Simulation summary

| crystal | system | functional | remark | result |
|---|---|---|---|---|
| Si(001)-(2×1) surface terminated with hydrogen except at the reaction site | band of the symmetric stretch of H bonded to B and Si (mixed with the antisymmetric stretch of H bonded to B and Si; one mode per cell) at the reacting site after the step B2H6(g) → BH3* + BH3(g) (at the two atoms of one dimer (bare Si and bare Si)), in-plane cell area of 2.4 nm² | DFT-PBEsol | the product may have lower forms | harmonic vibrational frequency 1633 cm^-1 |
| hexagonal MoSi2(10-11) slab with a layer of Br adatoms on its Si-terminated surface | in-plane cell area 1.07 nm² | rev-vdW-DF2 | not checked against measurements; the surface itself rearranges; may be far too high, as forms that rebuild the surface were set aside | average formation energy per adsorbate with respect to Br2 gas, 11.2 adsorbates/nm² -1.11 eV |